Computed values

r2SCAN+U gives Mn2MoO6 (Cm) an enthalpy of formation of -1.8 eV atom⁻¹.
r2SCAN+rVV10 predicts that BiMo2O7 (P21/m) has an enthalpy of formation of -2.0 eV atom⁻¹.
r2SCAN+rVV10 gives LaBiZnO4 (P21/c) an enthalpy of formation of -2.3 eV atom⁻¹.
r2SCAN meta-GGA predicts that ZrMo2N4 (C2/c) has an enthalpy of formation of -0.9 eV atom⁻¹.
r2SCAN+rVV10 predicts that CoRhSbAs3 (P21/c) (spin-unpolarized) has an enthalpy of formation of -0.4 eV atom⁻¹.
r2SCAN meta-GGA gives LiMgCo2Mn4S8 (P-42m) an enthalpy of formation of -1.0 eV atom⁻¹.
r2SCAN meta-GGA gives In2GeSe2 (R3m) an enthalpy of formation of -0.5 eV atom⁻¹.
r2SCAN+rVV10 gives PtHfTeSe6 (P-31c) an enthalpy of formation of -0.6 eV atom⁻¹.
r2SCAN meta-GGA gives Rh5AuC4 (R-3m) an enthalpy of formation of 0.3 eV atom⁻¹.
r2SCAN meta-GGA gives Zr2Ge3 (Imma) an enthalpy of formation of -0.7 eV atom⁻¹.
r2SCAN+rVV10 gives GdNbSiN4 (P21/c) an enthalpy of formation of -1.4 eV atom⁻¹.
r2SCAN meta-GGA predicts that Pd7Pt6Cu19 (Fm-3m) has an enthalpy of formation of -0.1 eV atom⁻¹.
r2SCAN meta-GGA predicts that WMn (Pm-3m) has an enthalpy of formation of 0.3 eV atom⁻¹.
r2SCAN+rVV10 gives Mg2Fe2Se5 (C2) an enthalpy of formation of -0.7 eV atom⁻¹.
r2SCAN+rVV10 predicts that Cu2P2O7 (P21/m) has an enthalpy of formation of -1.8 eV atom⁻¹.
r2SCAN meta-GGA gives Cu4Si3 (I-4m2) an enthalpy of formation of 0.0 eV atom⁻¹.
r2SCAN meta-GGA predicts that V5Pd4Au6 (C2/m) has an enthalpy of formation of -0.2 eV atom⁻¹.
r2SCAN meta-GGA predicts that LiAl2SiB6O13(OH)3 (Cm) has an enthalpy of formation of -2.4 eV atom⁻¹.
r2SCAN meta-GGA predicts that Ti2Si5 (P-1) has an enthalpy of formation of -0.4 eV atom⁻¹.
r2SCAN meta-GGA predicts that TaRh6Sb (I4/mmm) has an enthalpy of formation of -0.5 eV atom⁻¹.
r2SCAN+rVV10 predicts that TiSbTe4 (P-3) has an enthalpy of formation of -0.4 eV atom⁻¹.
r2SCAN+rVV10 predicts that Mn2Rh2S5 (R3m) has an enthalpy of formation of -0.8 eV atom⁻¹.
r2SCAN+rVV10 predicts that Nb3S4 (R-3) has an enthalpy of formation of -1.1 eV atom⁻¹.
r2SCAN meta-GGA gives Sr2Ti2RuN5 (Immm) an enthalpy of formation of -1.2 eV atom⁻¹.